Within r2SCAN+rVV10, Mn$_{3}$K$_{6}$Br$_{14}$ [#143] is found to have a modulus of rigidity (G) of 5 GPa and a modulus of elasticity in tension of 12 GPa.